First-principles data

## NO adsorbed on α-cristobalite SiO2(101) with 2.4 –OSi(CH3)3 and 2.4 –OH per nm², coverage 0.61 per nm², intact
r2SCAN+rVV10 results
remark: one of several forms of this termination; at best metastable, as a reacted form is lower in r2SCAN+rVV10
minimum H-bond length, surface O-H···N (H···acceptor distance): 2.34 angstrom
largest Δd(N-O) on adsorption: -0.001 angstrom

## HF adsorbed on TiN(111), with a full layer of O in the places of the next N, coverage 1.08 per nm², intact
r2SCAN+rVV10 results
remark: an idealized termination
shortest H···O hydrogen-bond distance (adsorbate F-H donor): 1.76 angstrom
largest Δd(F-H) on adsorption: 0.012 angstrom

## thiophene adsorbed on β-Si3N4(0001) with 6.0 F and 6.0 NH per nm², coverage 0.67 per nm², intact
r2SCAN+rVV10 results
minimum H-bond length, surface N-H···S (H···acceptor distance): 2.61 angstrom

## SiH3(NMe2) adsorbed on Si(100)-(2×1), with one OH and one H on each dimer, and every OH on the same side of the row, coverage 0.85 per nm², intact
r2SCAN+rVV10 results
minimum H-bond length, surface O-H···N (H···acceptor distance): 1.68 angstrom
largest Δd(Si-N) on adsorption: 0.041 angstrom
largest Δd(C-N) on adsorption: 0.016 angstrom
largest Δd(Si-H) on adsorption: -0.013 angstrom

## adsorbed SiH3(NiPr2) on amorphous Al2O3 at an OH coverage of 7.2 groups per nm², coverage 0.90 per nm², intact
r2SCAN+rVV10 results
remark: one small patch, and a learned potential made the glass; the surface is metastable, as it has a lower form
minimum H-bond length, surface O-H···N (H···acceptor distance): 1.76 angstrom
largest Δd(Si-N) on adsorption: 0.039 angstrom
largest Δd(C-N) on adsorption: 0.028 angstrom
largest Δd(Si-H) on adsorption: -0.013 angstrom

## NH3 on fluorinated r-GeO2(110) with terminal and bridging F densities of 5.6 and 5.6 nm⁻², coverage 0.93 per nm², intact
r2SCAN+rVV10 results
shortest H···F hydrogen-bond distance (adsorbate N-H donor): 2.19 angstrom
largest Δd(N-H) on adsorption: -0.001 angstrom

## imidazole adsorbed on 4H-SiC(0001), with one OH on each top Si atom, coverage 1.02 per nm², intact
r2SCAN+rVV10 results
remark: an idealized termination
minimum H-bond length, surface O-H···N (H···acceptor distance): 1.77 angstrom